Computed values

## As vacancy near the heterointerface of In$_{0.5}$Ga$_{0.5}$As grown pseudomorphically on InP(001), z = 3.7 Å into In$_{0.5}$Ga$_{0.5}$As, with z = 0 at interface 1, site surrounded by 2 Ga and 2 In nearest neighbours
HSE results
remark: one site in one model; one charge is only metastable; this method missed its lab check; includes rebonding
optical (vertical) defect level for charge +2 → +1, referenced to the valence band edge of In$_{0.5}$Ga$_{0.5}$As: 0.16 eV
reorganisation energy released in charge state +1 after vertical charge transition from +2: 0.70 eV
mass-weighted displacement ΔQ between charge states +2 and +1: 8.3 amu^½ Å